When N,N'-dimethylacetamidine adsorbed on α-cristobalite SiO2(101) with 4.9 single silanols per nm² (coverage 0.61 per nm², intact) is calculated with r2SCAN+rVV10 (remark: at best metastable, as a reacted form is lower in r2SCAN+rVV10), the energy cost of deforming the surface to its adsorbed geometry is 0.64 eV, the distortion energy of the adsorbate, E_dist,ads is 0.06 eV, the interaction energy between the distorted adsorbate and distorted surface is -1.96 eV and the non-local van der Waals contribution to the adsorption energy is -0.35 eV.